Calculated properties

compound & space group & case & theory & remark & result \\
\hline
clean (110) surface of tungsten & - & surface W atom (bonded to 10 W, and to O and C of the adsorbate; level with the adsorbate-free surface's top heavy atom; one of 2 alike) beside reacted COS (split into CO (on W) and S (on W)), areal coverage of 0.88 per square nanometer & r²SCAN on r²SCAN+rVV10 geometries & other products may be lower & ground-state QTAIM charge of W 0.25 e; QTAIM charge of W in the presence of the core hole, including the hole's charge -0.31 e; highest minus lowest initial-state W 4f7/2 core-level shift (CLS) among like atoms 0.13 eV \\
orthorhombic IrSi (iridium monosilicide) & Pnma, #62 & vacancy-assisted tungsten migration, Ir-site species + V_Ir pair, cell setting with b < a < c & r2SCAN & - & Bader charge on W at the saddle point 0.38 e; W magnetic moment at the saddle point 1.08 μB; relaxation volume ΔV_rel at the transition state 6.3 Å³; shortest W–Si separation in the transition-state geometry 2.32 Å; shortest W–Ir separation in the transition-state geometry 2.75 Å \\
NiSi2 & Fm-3m & W migration by the vacancy mechanism, on Ni's site, paired with a vacancy of Ni & r2SCAN & - & Bader charge on W at the saddle point 0.11 e; W magnetic moment at the saddle point 0 μB; relaxation volume ΔV_rel at the transition state 10.1 Å³; shortest W–Si separation in the transition-state geometry 2.31 Å; shortest W–Ni separation in the transition-state geometry 2.73 Å \\